According to LAK on r2SCAN geometries, an O atom (bonded to 2 In and 2 Ga; 2.92 Å from the defect) at an O vacancy holding one H (charge -1; as H on metal; the missing O was bonded to 2 In and 2 Zn; nearest metals Zn at 2.1 Å, In at 2.2 Å, In at 2.3 Å, Zn at 2.3 Å and Ga at 3.4 Å) in low-density non-crystalline InGaZnO4 (mass density 5.24 g/cm³) (remark: such values missed their lab check; a learned potential made the glass; it may ionize in a larger cell; metals trap two of the electrons, and in HSE06 such forms are almost never as stable as charge +1; the sign means little, as η is near 1) has a ¹⁷O quadrupolar coupling constant C_Q of 2.39 MHz.